## TaTi2Fe3Co3Si3 (space group #44)
TM results
remark: doubtful: it includes the strain energy of another functional's geometry
mixing energy relative to TiFeCoSi and TaFeCoSi in the F-43m structure: 3.721 meV per atom